{"formula": "bare Ru(0001) versus methylated amorphous SiO2 (a model of SiOCH), with 2.8 Si-CH3 and 1.4 OH per nm²", "case": "initial uptake of tricarbonyl(trimethylenemethane)ruthenium after the inhibitor 1,2,4-triazole (100 Pa; a layer with a one-molecule gap in each cell wherever it stays), precursor pressure of 10 Pa", "xc": "transition-state theory on r²SCAN+rVV10 (no better than guessing on published processes)", "remark": "this method missed its lab check on sticking probabilities; first steps on ideal surfaces, not a film's selectivity; one patch of a glass that a learned potential made; the limits are for a further step that takes 1 s or no time; the slab may have a lower form; this approach missed its lab check on selectivity; uptake on Ru(0001) is rough; uptake on SiOCH may be too low", "lower limit of log10 of the uptake-rate ratio Ru(0001)/SiOCH at 250 °C": 9.7, "lower limit of log10 of the uptake-rate ratio Ru(0001)/SiOCH at 350 °C": 8.9, "upper bound for the uptake rate on Ru(0001) relative to that on SiOCH, as log10, at 250 °C": 11.1, "upper bound for the uptake rate on Ru(0001) relative to that on SiOCH, as log10, at 350 °C": 12.2}